Simulation summary

The reaction Si-H + H2O → Si-OH + H2 of one molecule with one Si-H bond in hydrogenated amorphous silicon carbonitride (SiCN:H) with 39% H (modelled as Si36N22C28H54) (at one 1.49 Å bond picked as typical, with the attacked Si bonded to 1 H and 3 C, and the leaving H to 1 Si) was studied in PBE0-D3(BJ) on r2SCAN+rVV10 geometries (remark: barely checked against measurements; the glass is a bond-switching model; probably about 0.2 eV too low, to judge by coupled cluster on molecules), where its E(TS) − E(free molecule) − E(empty glass) equals 1.51 eV and its transition-state energy above the molecule's lowest state beside the bond equals 1.83 eV.